Simulation summary

rutile-type SiO₂(001) surface, 16.2 Å slab | r2SCAN | electron affinity χ: 3.5 eV; vs measured: SiO2 (amorphous): electron affinity 0.9 eV (300 K, approximate)
ZnP₂O₆(001) surface in #15, 4.7 Å slab | PBE0@PBE | electron affinity χ: 4.6 eV
Ge₂PBr, two-dimensional crystal | LDA | electron affinity χ: 4.6 eV
LiBiO3 in R-3c, (11-20) surface, 5.4 Å film | PBEsol | electron affinity χ: 6.5 eV